crystal & symmetry & case & functional & remark & result \\
\hline
fourth transition state in the aqueous cleavage of the Si-O bond of Si-OH at a corner of the cage Si4O6, whose other corners bear H (a cluster model of SiO2) by water & - & 3 further explicit waters, in pure water, associative path; at this point: Si-O breaks & ωB97M-V/SMD//B3LYP-D4 & - & Wiberg bond index (WBI) for the Si-O bond to the departing group 0.20; charge of the central Si in Knizia's intrinsic atomic orbital scheme 1.89 e; partial charge on the leaving oxygen from intrinsic atomic orbital analysis -0.75 e \\
transition state of the gas-phase silylation Ru(Me-amd)2(CO)2 + SiH2Cl2 → Ru(Me-amd)(SiHCl2)(CO)2 + HMe-amd & - & singlet path; HMe-amd: N,N'-dimethylacetamidine, Me-amd: N,N'-dimethylacetamidinate & ωB97X-D3(BJ) & - & Ru-N distance (breaking bond) 2.07 angstrom; order of the breaking ruthenium-nitrogen bond from Mayer analysis 0.75; H-Si distance (breaking bond) 1.68 angstrom; order of the breaking hydrogen-silicon bond from Mayer analysis 0.41; distance between the Ru and Si atoms of the bond being made 2.47 angstrom; MBO of the forming Ru–Si bond 0.53 \\
amorphous 5:1:6 indium-gallium-zinc oxide & - & O atom (bonded to 1 In, 1 Ga and 1 Zn; to 1 In, 1 Ga and 2 Zn without the defect; 2.72 Å from the defect) at an O vacancy holding two H (charge 0; as two H on metals; the missing O was bonded to 4 Zn; nearest metals Zn at 1.9 Å, Zn at 1.9 Å, Zn at 1.9 Å, Zn at 2.2 Å and Ga at 3.5 Å) & r2SCAN meta-GGA & not checked against measurements; a learned potential made the glass; with the core hole its sign may differ & O 1s binding energy shift in the initial-state approximation, relative to the O mean in the pristine film 0.54 eV; initial-state O 1s core-level binding energy shift relative to the same atom in the defect-free structure -0.35 eV \\
a-InGaZnO₄ obtained at a quenching rate of 270 K ps⁻¹ & - & O atom (neighbours Zn at 1.98 Å (which has 6 O), Zn at 2.00 Å (4 O), In at 2.17 Å (5 O), In at 2.18 Å (6 O)), no defects, quench #7, broadening = 1 eV, energy calibrated to expt. ZnO peak & LAK with a full core hole on r2SCAN geometries & such values missed their lab check; a learned potential made the glass & O K-edge absorption onset at a cross section of 0.25 Mb 532.03 eV; center of gravity of the O K-edge absorption from 528 to 548 eV 538.40 eV; energy of the 1st of 2 peaks in the oxygen K-edge X-ray absorption spectrum 535.1 eV; energy of the 2nd of 2 maxima in the oxygen K-edge X-ray absorption spectrum 545.8 eV \\
hydrogenated amorphous silicon, with 10% H (modelled as H12Si108) & - & reaction Si-Si + H2S → Si-SH + H-Si of one molecule with one Si-Si bond, lowest found in a search over such bonds & r2SCAN on r2SCAN+rVV10 geometries & barely checked against measurements; a learned potential made the glass; some cells of the glass have a lower form; probably about 0.2 eV too low, to judge by coupled cluster on molecules & saddle-point energy (isolated molecule + pristine glass taken as zero) 0.79 eV \\
wurtzite aluminum nitride & P6₃mc, No. 186 & Ge_Al-Si_Al complex, charge +1, spin 1/2, about Cs symmetry, nucleus: N with 1 Si at 1.72 Å, 2 Al at 1.89 Å and 1 Ge at 2.24 Å, 2.24 Å from the atom with the most spin & r2SCAN on HSE06 geometries & this charge is never the stable one & e²Qq/h (¹⁴N) -0.83 MHz; N↑ − N↓ in the atom's Voronoi cell 0.228 electrons \\
Al₃Ni₂ & P3̄m1, No. 164 & I at a vacancy trap on the Ni sublattice, I with 4 Ni and 5 Al neighbors, one Al leaving its site to form the antisite Al_Ni & RPBE on rescaled r2SCAN geometries & not checked against measurements; the lowest interstitial has a host atom off its site, which may take a high barrier to reach; in the undisturbed crystal it would dissolve less, bind to vacancies much more strongly and perhaps move faster & vacancy trapping energy of interstitial iodine neglecting zero-point energy (positive when trapping is favorable) 1.24 eV; trapping energy of interstitial iodine at the vacancy (positive if trapping is favourable, including r2SCAN zero-point energy) 1.24 eV \\
bare TiN(100) & - & band of the Mo-O stretch of O bonded to Mo and Ti (the higher in wavenumber of 2 such; one mode per cell) at the reacting site after the step MoO2Cl2 → MoO2Cl* + Cl*, 1.2 nm² cell & rev-vdW-DF2 & the product may have lower forms & mean bond distance of the stretching bonds 1.799 angstrom \\
palladium silicide & P6̄2m, No. 189 & vacancy-mediated migration of Au, Pd-site species + V_Pd pair, chemical-potential range cut off by elemental precipitation or spontaneous vacancies, stability against other compounds not imposed & RPBE on r2SCAN geometries & the same calculation in r2SCAN missed its lab check; diffusion in real samples may be far faster & activation energy for diffusion including vacancy formation in the palladium-rich limit 2.35 eV; activation energy for diffusion including vacancy formation in the silicon-rich limit 1.36 eV \\
GaAlSb2 & P-4m2 & interstitial Si, an ordered alloy & DD-RSH-CAM & a lower state may be missing; a further charge may be stable; this method missed its lab check & q_max (stable charge states) 2 e \\
indium gallium oxide (amorphous, 2 In per 1 Ga) & - & O atom (bonded to 2 In and 1 Ga at 1.78 to 2.22 Å), sample 7, generated by quenching, no defect introduced & HSE06 on r2SCAN geometries & such values missed their lab check; a learned potential made the glass & ¹⁷O quadrupole coupling constant (C_Q) 5.76 MHz \\
near-interface C dangling-bond defect (three Si neighbors) in the polar-face SiO₂/4H-SiC stack after substitution of As for the undercoordinated atom & - & 0.9 Å into the 4H-SiC from its (0001̄) carbon-face interface with SiO₂ (interface 2) & HISS & one site in one model; not checked against measurements & passivation reaction energy (negative if exothermic) exchanging atoms with grey As and graphite (Fermi level at mid-gap of 4H-SiC) -0.49 eV \\
anatase TiO₂:Gd,F (1 Gd replacing Ti, 1 F replacing O, 16-formula-unit cell) & - & lowest-energy configuration found, zero stress & r2SCAN+rVV10 & this method missed its lab check; the rutile cell can't hold a distortion that may lower it; these methods wrongly put other TiO2 phases below rutile & energy relative to rutile -8.3 meV per formula unit \\
gallium zinc oxide (amorphous, 1 Ga per 1 Zn) & - & Zn atom (bonded to 4 O; 3.03 Å from the defect) at an O vacancy with one H 2.2 Å away (charge -1; as H on metal; the missing O was bonded to 1 Ga and 3 Zn; the metals nearest to the vacant site are Ga at 1.5 Å, Zn at 1.7 Å, Zn at 1.8 Å, Zn at 2.0 Å and Ga at 3.3 Å) & r2SCAN meta-GGA & not checked against measurements; a learned potential made the glass; metals trap two of the electrons; without the cell's charged background, about 0.2 eV higher per unit of positive charge; with the core hole its sign may differ & Zn 1s binding energy shift in the initial-state approximation, relative to the Zn mean in the pristine film -0.27 eV; initial-state Zn 1s core-level binding energy shift relative to the same atom in the defect-free structure -0.09 eV \\
a Si vacancy near the interface of SiO2 on Si(111) & - & 7.8 Å into the Si from interface 2, at a site bonded to 4 Si & HSE06 hybrid DFT & one site in one model & total spin moment in charge state +1 1 Bohr magnetons; d_min(Si–Si) across the vacancy, q = +1 3.17 angstrom; maximum Hirshfeld spin moment on a single atom (Si), charge state +1 0.42 Bohr magnetons \\
reaction of the F⁻ anion with Sn(OH)₃–OSn(OH)₃ (model compound for SnO₂) that cleaves the Sn–O linkage in water & - & no further explicit waters, etchant at 1 mol/L, an alternative to the lowest path found, a path on which the metal first binds the new group & r2SCAN-D4/SMD//B3LYP-D4 & this method missed its lab check; the metal has fewer neighbors than in many solids, so may react far more easily than its film; the metal may hold too few waters; with so few waters the barrier may be far off; ωB97M-V's barriers on metals are below measured ones; forms with a further bridge, which can be much lower, were left out & largest free energy barrier at 25 °C measured from the reactants or any preceding minimum 103.1 kJ/mol \\